Computed values

Calculations on the Td-WTe2/single-layer SnSe contact with r2SCAN+rVV10 with HSE06 band edges (remark: this method failed a lab check: a barrier's change between two contacts, against spectra) yield a φBn of 1.358 eV and a φBp of 0.187 eV.
With r2SCAN+rVV10 with HSE06 band edges, we obtain for Mo(110) on HfO2(−111) (baddeleyite structure) a φBn of 1.82 eV.
Calculations on the Y3Si5(0001)/Si(111) contact with DFT-r2SCAN (remark: an idealized interface; this method failed its lab check) yield an n-type Schottky barrier height of 0.10 eV and a Schottky barrier height to p-type material, φBp of 0.68 eV.
Calculations on Pd(100) on top of Nb2Se9(001) with r2SCAN+rVV10 with HSE06 band edges (remark: this method failed a lab check: a barrier's change between two metals on one substrate) yield a φBn of 0.96 eV and a φBp of 0.53 eV.
Calculations on the Pd(110)/single-layer phosphorene contact with r2SCAN+rVV10 with HSE06 band edges (remark: this method failed a lab check: a barrier's change between two contacts, against spectra) yield a φBn of 0.594 eV and a φBp of 0.923 eV.
Calculations on PtSi on an AlSb(001) substrate with r2SCAN with HSE06 band edges (remark: this method failed a lab check: a barrier's change between two contacts on one III–V crystal; this method failed a lab check: a barrier's change between two nitrides or other such compounds on Si or Ge) yield a φBn of 0.93 eV and a φBp of 0.64 eV.
With r2SCAN+rVV10 with HSE06 band edges, we obtain for Mo2N(100) on top of Pr2O2Te(102) (remark: this method failed a lab check: a barrier's change between two metals on one substrate; 4f levels left out) a φBn of 0.90 eV and a φBp of 1.35 eV.
With r2SCAN+rVV10 with HSE06 band edges, we obtain for the MgGa2O4(001)–Mo(110) interface a φBn of 1.21 eV.
With r2SCAN+rVV10 with HSE06 band edges, we obtain for the Sc2O3(110)–Re(0001) interface a φBn of 2.21 eV.
With r2SCAN+rVV10 with HSE06 band edges, we obtain for Sc2C(0001) on top of NaHF2(11-20) (remark: this method failed a lab check: a barrier's change between two metals on one substrate) a φBn of 1.59 eV and a φBp of 7.82 eV.
Calculations on Co2MnSi(111) on top of CdF2(111) with r2SCAN+rVV10 with HSE06 band edges (remark: this method failed a lab check: a barrier's change between two metals on one substrate) yield a φBn of 0.19 eV and a φBp of 5.04 eV.
Calculations on Al(111) on ScPO4(100) (zircon structure) with r2SCAN+rVV10 with HSE06 band edges yield a φBn of 1.58 eV.